Relaxed structures from a DFT study of SiH2Cl adsorbed on Si-terminated NbSi2(10-12) precovered with 9.1 Cl per nm²

They can include metastable forms and reference structures, such as a clean host or a free molecule. Learned potentials proposed many of the starting structures, and made any amorphous part.

A slab (Cl15H2Nb27Si61), relaxed in rev-vdW-DF2 with the first 45 atoms held:
105
Lattice="14.3393 0 0 -4.658 10.7008 0 0 0 25" pbc="T T F"
Si 10.837 1.617 6
Si 6.56 2.243 6.037
Si -0.275 5.184 6
Si 9.787 5.81 6.037
Si 2.952 8.751 6
Si -1.325 9.377 6.037
Si 13.782 0.504 6.487
Si 2.67 4.071 6.487
Si 5.897 7.638 6.487
Nb 8.364 0.541 6.881
Si 4.105 1.081 6.863
Nb 11.592 4.108 6.881
Si 7.332 4.648 6.863
Nb 0.479 7.674 6.881
Si 10.559 8.215 6.863
Nb 0.284 2.986 7.313
Nb 3.511 6.553 7.313
Nb 6.738 10.12 7.313
Nb 1.702 0.082 7.744
Nb 4.929 3.648 7.744
Nb 8.156 7.215 7.744
Si 9.119 3.031 7.763
Si -1.993 6.598 7.763
Si 1.234 10.165 7.763
Si 12.238 1.901 8.138
Si 1.126 5.468 8.138
Si 4.353 9.035 8.138
Si 6.803 2.023 8.588
Si 2.526 2.649 8.626
Si 10.03 5.59 8.588
Si 5.753 6.216 8.626
Si -1.082 9.157 8.588
Si 8.981 9.783 8.626
Si 9.748 0.911 9.076
Si -1.364 4.478 9.076
Si 1.863 8.045 9.076
Nb 4.331 0.947 9.47
Si 0.071 1.487 9.451
Nb 7.558 4.514 9.47
Si 3.298 5.054 9.451
Nb 10.785 8.081 9.47
Si 6.525 8.621 9.451
Nb 10.589 3.393 9.901
Nb -0.523 6.96 9.901
Nb 2.704 10.526 9.901
Nb 12.018 0.5 10.326
Si 5.096 3.441 10.313
Nb 0.891 4.035 10.281
Nb 4.133 7.623 10.307
Si 8.36 7.026 10.375
Si -2.782 10.586 10.375
Si 8.222 2.305 10.677
Si 11.423 5.844 10.716
Si 0.322 9.42 10.695
Si 4.959 10.2 11.104
Si 2.72 2.405 11.24
Si 1.726 6.675 11.247
Si 9.179 9.526 11.205
Si 12.814 3.094 11.28
Si 5.957 6.029 11.257
Si 5.719 1.349 11.709
Si 8.912 4.889 11.675
Si -2.194 8.431 11.723
Nb 0.269 1.38 11.997
Nb 3.539 4.972 11.97
Nb 6.762 8.589 11.959
Si 10.465 1.845 12.09
Si 2.585 8.949 12.075
Si -0.757 5.48 12.155
Nb 6.608 3.758 12.39
Nb 3.364 0.152 12.592
Nb 9.84 7.267 12.634
Nb 8.031 0.805 12.739
Si 1.25 4.468 12.857
Nb 11.107 4.489 12.88
Si 4.468 7.648 12.93
Nb 0.082 8.069 12.852
Si 12.227 0.432 13.093
Si 4.279 2.85 13.097
Si -3.736 9.915 13.121
Si 7.345 6.431 13.258
Si 1.16 10.306 13.382
Si 8.897 3.091 13.501
Si 5.278 9.951 13.71
Si -2.03 6.694 13.782
Cl 0.753 2.752 14.121
Si 3.224 6.026 14.235
Cl 9.759 5.712 14.689
Cl -1.238 9.387 14.724
Cl 3.669 1.806 14.846
Cl 9.709 8.883 14.799
Cl 1.502 7.233 14.922
Cl 7.26 3.582 14.969
Cl 12.284 3.563 14.974
Cl 6.837 0.302 15.119
Si 11.793 1.488 15.23
Cl 6.759 6.611 15.267
Cl 5.378 9.436 15.771
Cl 3.753 5.357 16.115
Si -1.432 6.464 16.14
Cl 9.981 1.897 16.193
H -0.412 5.38 16.22
Cl 13.109 0.884 16.699
H -0.841 7.709 16.69
Cl 11.41 5.964 17.49

A slab (Cl15H2Nb27Si61), relaxed in rev-vdW-DF2 with the first 45 atoms held:
105
Lattice="14.3393 0 0 -4.658 10.7008 0 0 0 25" pbc="T T F"
Si 10.837 1.617 6
Si 6.56 2.243 6.037
Si -0.275 5.184 6
Si 9.787 5.81 6.037
Si 2.952 8.751 6
Si -1.325 9.377 6.037
Si 13.782 0.504 6.487
Si 2.67 4.071 6.487
Si 5.897 7.638 6.487
Nb 8.364 0.541 6.881
Si 4.105 1.081 6.863
Nb 11.592 4.108 6.881
Si 7.332 4.648 6.863
Nb 0.479 7.674 6.881
Si 10.559 8.215 6.863
Nb 0.284 2.986 7.313
Nb 3.511 6.553 7.313
Nb 6.738 10.12 7.313
Nb 1.702 0.082 7.744
Nb 4.929 3.648 7.744
Nb 8.156 7.215 7.744
Si 9.119 3.031 7.763
Si -1.993 6.598 7.763
Si 1.234 10.165 7.763
Si 12.238 1.901 8.138
Si 1.126 5.468 8.138
Si 4.353 9.035 8.138
Si 6.803 2.023 8.588
Si 2.526 2.649 8.626
Si 10.03 5.59 8.588
Si 5.753 6.216 8.626
Si -1.082 9.157 8.588
Si 8.981 9.783 8.626
Si 9.748 0.911 9.076
Si -1.364 4.478 9.076
Si 1.863 8.045 9.076
Nb 4.331 0.947 9.47
Si 0.071 1.487 9.451
Nb 7.558 4.514 9.47
Si 3.298 5.054 9.451
Nb 10.785 8.081 9.47
Si 6.525 8.621 9.451
Nb 10.589 3.393 9.901
Nb -0.523 6.96 9.901
Nb 2.704 10.526 9.901
Nb 12.018 0.5 10.326
Si 5.096 3.441 10.312
Nb 0.891 4.035 10.282
Nb 4.134 7.623 10.307
Si 8.359 7.026 10.376
Si -2.783 10.586 10.374
Si 8.221 2.305 10.677
Si 11.423 5.844 10.716
Si 0.323 9.42 10.694
Si 4.96 10.201 11.105
Si 2.719 2.405 11.239
Si 1.726 6.675 11.247
Si 9.179 9.526 11.205
Si 12.813 3.094 11.28
Si 5.957 6.029 11.257
Si 5.718 1.349 11.708
Si 8.912 4.89 11.676
Si -2.195 8.431 11.723
Nb 0.269 1.38 11.996
Nb 3.539 4.97 11.97
Nb 6.763 8.588 11.961
Si 10.464 1.845 12.09
Si 2.586 8.949 12.076
Si -0.757 5.48 12.153
Nb 6.608 3.758 12.391
Nb 3.364 0.152 12.591
Nb 9.838 7.268 12.634
Nb 8.029 0.806 12.738
Si 1.249 4.469 12.859
Nb 11.106 4.49 12.88
Si 4.468 7.644 12.929
Nb 0.082 8.069 12.852
Si 12.226 0.433 13.091
Si 4.278 2.849 13.096
Si -3.736 9.916 13.121
Si 7.343 6.431 13.259
Si 1.16 10.306 13.382
Si 8.897 3.091 13.501
Si 5.269 9.946 13.713
Si -2.029 6.693 13.782
Cl 0.753 2.752 14.122
Si 3.222 6.024 14.234
Cl 9.757 5.712 14.689
Cl -1.24 9.388 14.722
Cl 3.668 1.806 14.846
Cl 9.709 8.882 14.798
Cl 1.501 7.232 14.921
Cl 7.261 3.58 14.97
Cl 12.284 3.569 14.979
Cl 6.834 0.304 15.119
Si 11.795 1.494 15.222
Cl 6.757 6.608 15.268
Cl 5.352 9.42 15.77
Cl 3.743 5.348 16.114
Si -1.432 6.477 16.141
Cl 9.98 1.886 16.188
H -0.428 5.378 16.236
Cl 13.106 0.876 16.691
H -0.819 7.717 16.682
Cl 11.397 6.023 17.493

A slab (Cl15H2Nb27Si61), relaxed in rev-vdW-DF2 with the first 45 atoms held:
105
Lattice="14.3393 0 0 -4.658 10.7008 0 0 0 25" pbc="T T F"
Si 10.837 1.617 6
Si 6.56 2.243 6.037
Si -0.275 5.184 6
Si 9.787 5.81 6.037
Si 2.952 8.751 6
Si -1.325 9.377 6.037
Si 13.782 0.504 6.487
Si 2.67 4.071 6.487
Si 5.897 7.638 6.487
Nb 8.364 0.541 6.881
Si 4.105 1.081 6.863
Nb 11.592 4.108 6.881
Si 7.332 4.648 6.863
Nb 0.479 7.674 6.881
Si 10.559 8.215 6.863
Nb 0.284 2.986 7.313
Nb 3.511 6.553 7.313
Nb 6.738 10.12 7.313
Nb 1.702 0.082 7.744
Nb 4.929 3.648 7.744
Nb 8.156 7.215 7.744
Si 9.119 3.031 7.763
Si -1.993 6.598 7.763
Si 1.234 10.165 7.763
Si 12.238 1.901 8.138
Si 1.126 5.468 8.138
Si 4.353 9.035 8.138
Si 6.803 2.023 8.588
Si 2.526 2.649 8.626
Si 10.03 5.59 8.588
Si 5.753 6.216 8.626
Si -1.082 9.157 8.588
Si 8.981 9.783 8.626
Si 9.748 0.911 9.076
Si -1.364 4.478 9.076
Si 1.863 8.045 9.076
Nb 4.331 0.947 9.47
Si 0.071 1.487 9.451
Nb 7.558 4.514 9.47
Si 3.298 5.054 9.451
Nb 10.785 8.081 9.47
Si 6.525 8.621 9.451
Nb 10.589 3.393 9.901
Nb -0.523 6.96 9.901
Nb 2.704 10.526 9.901
Nb 12.018 0.495 10.311
Nb 0.885 4.056 10.309
Si 8.327 7.021 10.318
Nb 4.113 7.587 10.281
Si -2.781 10.595 10.325
Si 5.099 3.444 10.367
Si 8.222 2.278 10.681
Si 11.382 5.843 10.709
Si 0.319 9.413 10.68
Si 2.676 2.418 11.235
Si 12.864 3.11 11.186
Si 1.734 6.649 11.191
Si 4.973 10.226 11.222
Si 5.962 5.966 11.282
Si 9.191 9.592 11.279
Si -2.147 8.503 11.618
Si 5.717 1.315 11.681
Si 8.919 4.96 11.758
Nb 0.302 1.416 11.98
Nb 3.494 4.942 12.049
Si -0.847 5.475 11.981
Nb 6.773 8.519 12.001
Si 10.506 1.829 12.086
Si 2.487 9.005 12.077
Nb 3.409 0.165 12.401
Nb 9.834 7.353 12.427
Nb 6.572 3.693 12.581
Nb 7.96 0.872 12.809
Nb 0.028 7.96 12.833
Si 4.479 8.058 12.837
Si 12.32 0.397 12.912
Nb 11.257 4.418 12.978
Si 4.143 2.7 13.131
Si 1.15 5.377 13.188
Si 8.985 3.124 13.316
Si 7.538 6.493 13.29
Si -3.676 9.939 13.257
Si -2.275 6.945 13.601
Si 1.145 10.184 13.654
Si 12.996 2.6 13.758
Si 1.312 3.151 13.755
Cl 3.979 6.427 14.148
Si 6.38 9.554 14.274
Cl 6.735 2.155 14.713
Cl 3.581 1.247 14.754
Cl 6.681 5.203 14.773
Cl 1.054 6.735 14.911
Cl 9.186 7.109 14.904
Cl 4.596 10.674 14.893
Cl -1.497 8.525 14.957
Cl 9.8 3.724 15.162
Cl -2.014 5.446 15.186
Cl -4.182 10.185 15.293
Cl 1.418 9.927 15.742
Cl 13.02 2.252 15.869
Si 1.594 3.343 16.14
Cl 6.94 9.134 16.212
Cl 3.504 4.144 16.501
H 0.659 4.348 16.715
H 1.552 2.052 16.874

A slab (Cl15H2Nb27Si61), relaxed in rev-vdW-DF2 with the first 45 atoms held:
105
Lattice="14.3393 0 0 -4.658 10.7008 0 0 0 25" pbc="T T F"
Si 10.837 1.617 6
Si 6.56 2.243 6.037
Si -0.275 5.184 6
Si 9.787 5.81 6.037
Si 2.952 8.751 6
Si -1.325 9.377 6.037
Si 13.782 0.504 6.487
Si 2.67 4.071 6.487
Si 5.897 7.638 6.487
Nb 8.364 0.541 6.881
Si 4.105 1.081 6.863
Nb 11.592 4.108 6.881
Si 7.332 4.648 6.863
Nb 0.479 7.674 6.881
Si 10.559 8.215 6.863
Nb 0.284 2.986 7.313
Nb 3.511 6.553 7.313
Nb 6.738 10.12 7.313
Nb 1.702 0.082 7.744
Nb 4.929 3.648 7.744
Nb 8.156 7.215 7.744
Si 9.119 3.031 7.763
Si -1.993 6.598 7.763
Si 1.234 10.165 7.763
Si 12.238 1.901 8.138
Si 1.126 5.468 8.138
Si 4.353 9.035 8.138
Si 6.803 2.023 8.588
Si 2.526 2.649 8.626
Si 10.03 5.59 8.588
Si 5.753 6.216 8.626
Si -1.082 9.157 8.588
Si 8.981 9.783 8.626
Si 9.748 0.911 9.076
Si -1.364 4.478 9.076
Si 1.863 8.045 9.076
Nb 4.331 0.947 9.47
Si 0.071 1.487 9.451
Nb 7.558 4.514 9.47
Si 3.298 5.054 9.451
Nb 10.785 8.081 9.47
Si 6.525 8.621 9.451
Nb 10.589 3.393 9.901
Nb -0.523 6.96 9.901
Nb 2.704 10.526 9.901
Nb 12.008 0.484 10.29
Nb 0.886 4.073 10.301
Si 8.334 7.018 10.321
Nb 4.119 7.59 10.272
Si -2.782 10.607 10.345
Si 5.092 3.451 10.363
Si 8.224 2.278 10.677
Si 11.411 5.841 10.72
Si 0.316 9.42 10.691
Si 12.863 3.125 11.232
Si 5.993 5.982 11.249
Si 1.722 6.65 11.21
Si 4.96 10.21 11.215
Si 2.626 2.461 11.305
Si 9.205 9.573 11.263
Si -2.14 8.501 11.638
Si 5.709 1.323 11.683
Si 8.941 4.951 11.748
Nb 0.255 1.375 12.011
Nb 3.554 5.008 11.987
Si -0.79 5.456 12.016
Nb 6.777 8.519 11.992
Si 10.494 1.825 12.081
Si 2.478 9.014 12.093
Nb 3.399 0.188 12.427
Nb 9.842 7.345 12.441
Nb 6.587 3.7 12.552
Si 12.302 0.263 12.847
Nb 7.96 0.872 12.804
Nb 0.036 7.955 12.835
Si 4.478 8.055 12.836
Nb 11.237 4.41 12.981
Si 4.177 2.759 13.093
Si 1.254 5.041 13.18
Si 7.532 6.471 13.25
Si 8.975 3.127 13.319
Si -3.685 9.922 13.278
Si -2.245 6.902 13.615
Si 1.127 10.189 13.657
Si 12.647 2.367 13.867
Si 0.768 2.96 14.028
Cl 3.968 6.418 14.133
Si 6.444 9.437 14.332
Cl 3.493 1.445 14.738
Cl 6.724 2.149 14.7
Cl 6.67 5.196 14.738
Cl 1.034 6.576 14.813
Cl 9.144 7.173 14.923
Cl 4.612 10.628 14.862
Cl -1.479 8.473 14.985
Cl 9.709 3.832 15.153
Cl -2.008 5.385 15.206
Cl -4.179 10.194 15.324
Cl 1.386 9.927 15.741
Cl 12.304 1.819 15.907
Cl 1.017 3.091 16.095
Si 6.864 9.167 16.666
H 8.261 8.897 17.077
Cl 5.69 7.525 17.176
H 6.281 10.336 17.372

A slab (Cl14Nb27Si60), relaxed in rev-vdW-DF2 with the first 45 atoms held:
101
Lattice="14.3393 0 0 -4.658 10.7008 0 0 0 25" pbc="T T F"
Si 10.837 1.617 6
Si 6.56 2.243 6.037
Si -0.275 5.184 6
Si 9.787 5.81 6.037
Si 2.952 8.751 6
Si -1.325 9.377 6.037
Si 13.782 0.504 6.487
Si 2.67 4.071 6.487
Si 5.897 7.638 6.487
Nb 8.364 0.541 6.881
Si 4.105 1.081 6.863
Nb 11.592 4.108 6.881
Si 7.332 4.648 6.863
Nb 0.479 7.674 6.881
Si 10.559 8.215 6.863
Nb 0.284 2.986 7.313
Nb 3.511 6.553 7.313
Nb 6.738 10.12 7.313
Nb 1.702 0.082 7.744
Nb 4.929 3.648 7.744
Nb 8.156 7.215 7.744
Si 9.119 3.031 7.763
Si -1.993 6.598 7.763
Si 1.234 10.165 7.763
Si 12.238 1.901 8.138
Si 1.126 5.468 8.138
Si 4.353 9.035 8.138
Si 6.803 2.023 8.588
Si 2.526 2.649 8.626
Si 10.03 5.59 8.588
Si 5.753 6.216 8.626
Si -1.082 9.157 8.588
Si 8.981 9.783 8.626
Si 9.748 0.911 9.076
Si -1.364 4.478 9.076
Si 1.863 8.045 9.076
Nb 4.331 0.947 9.47
Si 0.071 1.487 9.451
Nb 7.558 4.514 9.47
Si 3.298 5.054 9.451
Nb 10.785 8.081 9.47
Si 6.525 8.621 9.451
Nb 10.589 3.393 9.901
Nb -0.523 6.96 9.901
Nb 2.704 10.526 9.901
Nb 12.016 0.491 10.322
Nb 0.9 4.064 10.338
Si 8.323 7.017 10.318
Nb 4.114 7.592 10.286
Si -2.787 10.575 10.322
Si 5.114 3.447 10.363
Si 8.221 2.276 10.682
Si 11.395 5.838 10.719
Si 0.309 9.423 10.694
Si 2.721 2.389 11.145
Si 12.848 3.1 11.189
Si 1.748 6.7 11.187
Si 4.966 10.229 11.226
Si 5.97 5.967 11.27
Si 9.173 9.564 11.268
Si -2.149 8.498 11.611
Si 5.709 1.316 11.684
Si 8.939 4.951 11.752
Nb 0.281 1.375 11.959
Nb 3.48 4.957 12.034
Si -0.812 5.461 12.01
Nb 6.76 8.516 12.005
Si 10.503 1.826 12.08
Si 2.466 9.035 12.108
Nb 3.357 0.204 12.429
Nb 9.833 7.342 12.428
Nb 6.576 3.7 12.579
Nb 7.945 0.88 12.816
Si 4.455 8.061 12.845
Si 12.302 0.4 12.944
Nb 0.008 8 12.864
Si 1.33 3.417 13.025
Nb 11.291 4.397 12.995
Si 4.129 2.728 13.105
Si -3.71 9.9 13.248
Si 8.994 3.126 13.316
Si 1.201 5.629 13.292
Si 7.536 6.48 13.269
Si -2.281 6.946 13.599
Si 1.086 10.257 13.67
Si 13.031 2.584 13.791
Cl 3.986 6.392 14.172
Si 6.352 9.537 14.275
Cl 6.685 2.167 14.702
Cl 3.338 1.513 14.772
Cl 6.7 5.201 14.776
Cl 9.204 7.08 14.901
Cl -1.532 8.563 14.949
Cl 4.564 10.662 14.903
Cl 1.074 6.821 15.071
Cl 9.832 3.68 15.171
Cl -2.007 5.465 15.188
Cl -4.251 10.161 15.271
Cl 1.293 10.049 15.774
Cl -0.96 2.416 15.863
Cl 6.894 9.078 16.21
